Computed values

- LiCa2NS in P4/mmm: WC computed band gap E_g 1.0 eV
- HfZrTiN3 in P-6m2: HISS computed band gap E_g 0.0 eV
- Ru2CuAl in I4/mmm, on the lattice of Pt2CuAl: r2SCAN+rVV10 computed band gap E_g 0.0 eV
- Ti3MoSi2 in No. 42, uniaxial [010] strain of -1%: r2SCAN+SOC computed band gap E_g 0.0 eV
- Rb2LiAlF6 in No. 164: HSE06 computed band gap E_g 9.1 eV
- Hf2N2Te in No. 194: HSE06 computed band gap E_g 0.0 eV
- Rb2CsNbO4 in No. 121: HSE06 computed band gap E_g 5.0 eV
- B2NP in P-4m2, +2% biaxial strain in the (001) plane: HSE06 computed band gap E_g 1.5 eV
- Al2B in No. 166: PBEsol computed band gap E_g 0.0 eV
- Rb2SCl6 in Fm-3m: PBEsol computed band gap E_g 2.1 eV
- Pt2PdGe in No. 69: HSE06 computed band gap E_g 0.0 eV
- Cs2KAuF6 in No. 225, with the lattice vectors of Cs2KCuF6: HSE06 (remark: doubtful: a missing or small moment may come from starting with too little spin, or none) computed band gap E_g 0.0 eV
- rock-salt ZnO in Fm-3m: evGW0@r2SCAN computed band gap E_g 2.7 eV [experiment: ZnO (phase not stated): band gap 3.2 eV (near room temperature)]
- ScAl5N6 in No. 156, (0001)-plane biaxial strain: +3%: PBEsol computed band gap E_g 2.9 eV
- Ca3SSe2 in No. 164, with the lattice vectors of Sr3SSe2: PBEsol computed band gap E_g 2.2 eV
- CaYCdAg in No. 216: LDA computed band gap E_g 0.0 eV
- Nb3Cu in No. 65, with the lattice vectors of Nb3Pd: r2SCAN+rVV10 computed band gap E_g 0.0 eV
- Mg2SeS in Pmc21: DSH computed band gap E_g 4.8 eV
- GeSi2 in No. 164, (0001)-plane biaxial strain: +0.5%: GW (G₀W₀@HSE06) computed band gap E_g 1.2 eV
- Ga5P4Bi in No. 160: HSE06 computed band gap E_g 0.0 eV
- SrAuSi in No. 119: HSE12s computed band gap E_g 0.0 eV
- LT-TiPtGe, (110)-plane biaxial strain: -3%: HSE06 computed band gap E_g 1.5 eV
- BeHg3TeS3 in No. 160: HSE12 computed band gap E_g 1.5 eV
- Hf2CrN3 in No. 71, (001)-plane biaxial strain: +1.5%: HSE06 computed band gap E_g 0.0 eV
- BaYF5 in No. 123, (001)-plane biaxial strain: -2.25%: PBEsol computed band gap E_g 6.5 eV
- AlBNAs in No. 25, with the lattice vectors of AlBNP: HSE06 computed band gap E_g 0.0 eV
- Ba2CN2Cl2 in C2/m: HSE06 computed band gap E_g 5.2 eV
- Ag2NiSn in No. 123: HSE06 computed band gap E_g 0.0 eV
- ordered Mg0.5Cd0.5 in No. 123: HSE03+SOC (remark: doubtful: it relaxed to a cell whose proportions differ from the given one's by over 8%) computed band gap E_g 0.0 eV
- Y2GaN3 in No. 71: B3PW91 computed band gap E_g 2.5 eV
- KAu2 in No. 74: HSE06 computed band gap E_g 0.0 eV
- Zn4SSe2Te in No. 25: HSE06 computed band gap E_g 2.1 eV